Zr3TiF8 [R3m]; HSE06+D3; cell volume per atom 13.4 Å3/atom
Ti₅VAl₂C₄ [P3m1]; GGA-PBEsol; B_0 174 GPa
YZrZn₂ [Fm-3m]; r2SCAN+D3(BJ)-ATM; cell volume per atom 20.1 Å3/atom
AgZnAlTe₃ [Cm]; PET-OMat-S+D3(BJ) (machine-learned potential); Voigt–Reuss–Hill shear modulus 16.05 GPa; Young's modulus (Voigt–Reuss–Hill average) 43.30 GPa; VRH Poisson's ratio 0.349; speed of sound (longitudinal, polycrystalline) 3.558 km s⁻¹; transverse sound velocity v_t of the polycrystalline aggregate 1.713 km s⁻¹; θ_D from elastic constants 185.5 K
YRhAuAg [Pmmm]; rev-vdW-DF2; cell volume per atom 18.1 Å3/atom
Ag₃PS₄ [I-42m]; GGA-PBEsol (remark: without LO-TO splitting); ω_max(Γ) 477 cm-1
Ba₃STe₂ [I4/mmm]; r²SCAN; heat of formation -2.17 eV atom⁻¹
GeSe₂ [P6₃mc], -3% biaxial strain parallel to (0001); r2SCAN+rVV10; lowest zone-center optical phonon frequency (negative if imaginary) 21.85 cm-1
NaScTe₂ [R-3m]; GGA-PBEsol; harmonic mean of the directional hole effective masses 0.257 m_e; Voigt–Reuss–Hill shear modulus 20.97 GPa; Young's modulus (Voigt–Reuss–Hill average) 52.51 GPa; C11 72.12 GPa; C12 19.96 GPa
As2S3 [Pnma]; HSE12; calculated minimum direct band gap 2.160 eV; vs measured: As2S3 (phase not stated): smallest direct gap 2.8 eV (single crystal, absorption)
BeZnTe₂ [Pmc2₁]; GGA-PBEsol (remark: without LO-TO splitting); ω_max(Γ) 474 cm-1
In2AlAs2Sb [I-4m2]; GGA-PBEsol; cell volume per atom 28.2 Å3/atom
HfCrSi₂C₄ [P3m1], lattice parameters set to HfMoSi₂C₄ values; HISS; calculated band gap 0.30 eV
Sc3N2 [P-3m1], +1.5% biaxial strain in the (0001) plane; GGA-PBEsol; electronic density of states near the Fermi level (within about 0.2 eV) 0.312 states/eV per atom; strain-induced change in total energy 6.837 meV per atom; average in-plane normal stress (+ tensile, − compressive) 5.144 GPa
Lu₃RhNi₂ [P4/mmm]; HSE12s; cell volume per atom 18.3 Å3/atom
H₂InIBr₄ [P1]; PBEsol+D3(BJ); electron band mass 0.56 m_e